DFT results

crystal	space group	system	functional	remark	result
cubic copper	Fm-3m	pair of substitutional Ti and S atoms on the Cu sublattice, 108-site supercell	PBEsol on rescaled r²SCAN geometries	the same calculation in r2SCAN missed its lab check on indium's pairs in Cu and Ag	binding energy (of the most stable configuration found, positive if they attract) 0.335 eV
nitrided SiO2 on the (0001) and (000-1) faces of 4H-SiC	-	O atom (bonded to 2 Si at 1.61 to 1.62 Å with an angle of 144°; 4.7 Å from the defect's centre; 3.2 Å into the amorphous SiO2 from the interface at the Si face (0001) of 4H-SiC) at an O vacancy (charge 0; 5.4 Å into the amorphous SiO2 from the interface at the Si face (0001) of 4H-SiC) in a stack	r²SCAN ΔSCF on HSE06 geometries	atoms' shifts narrowly missed their lab check; one small model of the interface	core-level O 1s binding-energy shift (relative to the mean line inside the amorphous SiO2 without the defect) -0.18 eV
pseudomorphic zinc on tungsten (100)	-	1 monolayer	r²SCAN+rVV10	the slab's magnetism may be an artefact	work function 4.35 eV; shortest distance from the first layer to substrate W 2.66 Å; Bader charge per atom of the first layer -0.11 e; magnitude of the top layer's Hirshfeld spin moment per atom 0.00 μB
uncovered TiN(100) compared with amorphous SiO2 having an OH density of 4.1 nm⁻²	-	initial uptake of bis(cyclopentadienyl)ruthenium after the inhibitor trimethoxy(propyl)silane (100 Pa; a full layer wherever it stays), precursor at 10 Pa	transition-state theory on r²SCAN+rVV10 (no better than guessing on published processes)	this method missed its lab check on sticking probabilities; first steps on ideal surfaces, not a film's selectivity; one patch of a glass that a learned potential made; the limits are for a further step that takes 1 s or no time; the slab has a lower form; this approach missed its lab check on selectivity; uptake on TiN(100) may be too high	lower limit of log10 of the uptake rate on TiN(100) over that on SiO2 (150 °C) -5.5; lower limit of log10 of the uptake rate on TiN(100) over that on SiO2 (250 °C) 4.5; lower limit of log10 of the uptake rate on TiN(100) over that on SiO2 (350 °C) 3.1; upper limit of log10 of the uptake rate on TiN(100) over that on SiO2 (150 °C) -3.2; upper limit of log10 of the uptake rate on TiN(100) over that on SiO2 (250 °C) 9.3; upper limit of log10 of the uptake rate on TiN(100) over that on SiO2 (350 °C) 7.2
zinc-blende InP	F-43m	C on P's site, charge -1	r²SCAN + T-matrix	not checked against measurements; the defect's scattering is probably a little low; a weak resonance can come from the cell's size	resonant phonon-scattering frequency 3.0 THz
cubic cobalt monosilicide	P2_13	S interstitial (S_i)	RPBE + defect scattering theory	not checked against measurements; only the initial slope, as a whole at.% may add far less; may not be converged with the cell's size; a host atom left its site as it relaxed	residual resistivity in the dilute limit 1710 μΩ cm per at.%
pseudomorphic V on Cu(110)	-	2 monolayers	r²SCAN+rVV10	-	work function 3.95 eV; shortest distance from the first layer to substrate Cu 2.59 Å; Bader charge per atom of the first layer 0.35 e; magnitude of the top layer's Hirshfeld spin moment per atom 1.95 μB; top layer's d-band centre relative to the Fermi level 0.67 eV
diamond-cubic Ge	Fd-3m	vacancy of Ge, at the measured lattice, charge -1, spin 1/2, about Cs symmetry, nucleus: Ge with 4 Ge at 2.45 to 2.47 Å, 4.21 Å from the atom with the most spin	r²SCAN on HSE06 geometries	probably depends on the cell's size; sensitive to the k-mesh	net spin on the atom (in its Voronoi cell) 0.034 electrons
OH-terminated amorphous HfO2 (6.7 OH nm⁻²)	-	Hf atom (bonded to 4 N, and to O of the surface) of intact adsorbed Hf(NMe2)4, coverage 0.84 per nm²	HSE06 ΔSCF on r²SCAN+rVV10 geometries	not checked against measurements; one small patch, and a learned potential made the glass; at best metastable, as a reacted form is lower; a bond of the surface opens; less sure for a transition metal in a compound	core-level Hf 4f7/2 binding-energy shift (relative to Hf bonded to 4 N in gaseous Hf(NMe2)4) -0.07 eV
amorphous In-Ga-Zn oxide (In:Ga:Zn = 1:1:2)	-	In atom (with a share of the trapped electrons; neighbours O at 2.08, 2.31, 2.38 and 2.38 Å; nearest metal Zn at 2.53 Å; 2.63 Å from the defect) at an O vacancy (charge 0; the missing O was bonded to 2 In and 2 Zn; nearest metals Zn at 1.7 Å, In at 2.2 Å, In at 2.6 Å, Zn at 3.0 Å and Ga at 3.1 Å)	HSE06 on r²SCAN geometries	such values missed their lab check, which had only other elements; a learned potential made the glass	quadrupole coupling C_Q of ¹¹⁵In -458 MHz; field-gradient asymmetry η 0.25
gas-phase electron-impact dissociative ionization e + ClF4 → ClF3⁺ + F + 2e	-	-	r²SCAN-D4//ωB97X-D3(BJ)	not checked against measurements	thermochemical threshold energy at 0 K 13.23 eV
simulation model 2 of a non-crystalline SiO2 layer over non-crystalline InGaZnO4	-	O atom (bonded to 2 Ga at 1.86 to 1.96 Å and 1 Zn at 1.93 Å; 3.1 Å from the defect's centre; 3.4 Å into the amorphous InGaZnO4 from the interface) at an O vacancy with added 2 F (charge 0; 2.9 Å into the amorphous InGaZnO4 from the interface) in a stack	r²SCAN ΔSCF on HSE06 geometries	atoms' shifts narrowly missed their lab check; one small model of the interface; includes a wider rearrangement of the stack	core-level O 1s binding-energy shift (relative to the same atom without the defect) -0.68 eV
H-covered Si(001)-2×1 with unrebonded SB steps	-	reaction Si3H8(g) + H* → Si2H5* + SiH4(g) (exchange with a surface group; the molecule's Si atom gives one of its own H atoms to the leaving group, and takes the surface's) at a surface Si atom at a step's edge, 4.73 nm² cell	HSE06-D3(BJ)//r²SCAN+rVV10	not checked against measurements	activation barrier (from the adsorbed state) 1.59 eV; transition-state energy (relative to the separated reactants) 1.02 eV; reverse barrier (from the adsorbed products) 1.65 eV; overall barrier (largest rise from any state to a later one, desorption included) 1.59 eV
cubic palladium	Fm-3m	S interstitial migration, under 1 bar each of H2S and H2, as if the solution stayed dilute and no compound formed	r²SCAN + harmonic transition-state theory	not checked against measurements; run without spin, though r2SCAN would give the crystal moments	log10 of the permeability in atoms/(m s) (100 °C) 0.6; log10 of the permeability in atoms/(m s) (400 °C) 9.2; log10 of the permeability in atoms/(m s) (800 °C) 13.2
interstitial hydrogen in amorphous indium gallium zinc oxide (In:Ga:Zn = 10:1:1)	-	charge +1, as a hydroxyl whose O is bonded to In at 2.14 Å, In at 2.25 Å, In at 2.30 Å, with the next O 1.79 Å from H	r2SCAN meta-GGA	a learned potential made the glass; this method's wavenumbers just missed their lab check	harmonic O-H stretch wavenumber 3298 cm-1; O-H bond length 0.989 Å; Bader charge of H 0.62 e
Ru(acac)2 + O → Ru(CH3C(O)CHC(CH2)O)(acac) + OH (all species adsorbed on Ru(0001))	-	acac: acetylacetonate	rev-vdW-DF2	this method missed its lab check	activation barrier from the separately adsorbed reactants 1.21 eV